DFT results

OsAl [Pm-3m], Li on Al's site, rich limits set by the pure elements or spontaneous vacancies, ignoring other compounds; RPBE on r2SCAN geometries (remark: not checked against measurements); defect formation energy of dissolved Li, Os-rich chemical potentials, bulk Li reference 1.42 eV; defect formation energy of dissolved Li, Al-rich chemical potentials, bulk Li reference 2.14 eV
TaN (tantalum(III) nitride) [#187], cadmium-for-tantalum substitution (Cd_Ta); optB86b-vdW on r2SCAN geometries (remark: not checked against measurements; a structure wasn't relaxed in its final electronic state); heat of solution of cadmium (references: bulk Cd and bulk Ta) 5.36 eV